First-principles data

Q: What does HSE give for the (11-20) surface of CoNi3 (R-3m) (6.1 Å film)?
A: The calculated band gap Eg is 0.00 eV.

Q: What does N12-SX give for an ordered Mg₀.₂₅Cd₀.₇₅S₀.₂₅Te₀.₇₅(112̄0) slab (P3m1, No. 156) (11.1 Å film) (remark: doubtful: it includes the strain energy of another functional's geometry)?
A: The γ_surf is 0.14 J m⁻².

Q: What does r²SCAN+D3(BJ)-ATM give for Na on the Ca site (NaCa) in BaCaZnSe₃ (Cmcm, No. 63) (1 in 6)?
A: The calculated largest spacing between adjacent energy levels near the Fermi level is 2.316 eV and the calculated energy gap between occupied and unoccupied states is 0.000 eV.

Task: estimate the PET-OMat-S (machine-learned potential) result for Ti₄CoSn (P4/mcc, No. 124).
Answer: lowest zone-center optical phonon frequency (negative if imaginary) 66.88 cm-1

Q: What does r²SCAN give for W on the Re site (WRe) in NaReF₆ (Fm3̄m, No. 225) (1 in 4) (remark: doubtful: the run may have ended in a false, metastable or unconverged electronic or spin state)?
A: The average distance from the dopant site to its 6 nearest neighbors is 1.858 Å.

Task: estimate the r²SCAN result for Cu on the Ir site (Cu_Ir) in L12 VIr₃ (1 in 24).
Answer: electronic density of states near the Fermi level (within about 0.4 eV) 0.641 states/eV per atom

Task: estimate the HISS result for a sheet of CaSn₂S₅ (Pmmn, No. 59) (3 layers).
Answer: electron effective mass m* 0.28 m0

Q: What does PET-MAD-S 1.6 (machine-learned potential) give for Cs₂BiF₆ (P3̄m1, No. 164) (remark: without LO-TO splitting)?
A: The ω_max(Γ) is 487 cm-1.

Q: What does HSE give for a (10-10) film of Y₄PdZn₂Al (about 7 Å thick ({211} on the underlying cubic axes), with In for the outermost Al)?
A: The work function Φ is 3.27 eV.

Q: What does r²SCAN+rVV10 give for Br substituting for Te (6-fold site) in Sn2Sb2STe4 (P-3m1) (1 in 16)?
A: The lattice parameter along the a axis is 4.321 Å, the lattice constant c is 17.17 Å, the average distance from the dopant site to its 6 nearest neighbors is 3.209 Å and the ΔV_atom/V_atom is 0.781 %.

Task: estimate the revTPSS result for HgSbTeI (Cm) (remark: doubtful: it includes the strain energy of another functional's geometry).
Answer: formation energy from the elements -0.20 eV atom⁻¹

Task: estimate the OFR2 result for MnSnNi6 (Fm-3m).
Answer: volume per atom 11.7 Å³ per atom